{"compound": "KAlSeS", "space_group": "P1", "method": "HSE06", "relative energy vs. C2 ordering [meV per atom]": -1.390}
{"compound": "SnPbLi2S2Se2", "space_group": "#113", "method": "PBEsol", "relative energy vs. C2 ordering [meV per atom]": -0.205}
{"compound": "Cd2Ge2PBi2As", "space_group": "#1", "system": "P1 ordering, 67% unlike pairs", "method": "r2SCAN", "relative energy vs. C2 ordering [meV per atom]": -30.29}
{"compound": "ZnCd3Te2Se2", "space_group": "#42", "system": "P1 ordering, 67% unlike pairs", "method": "Stillinger-Weber (force field)", "relative energy vs. C2 ordering [meV per atom]": 5.445}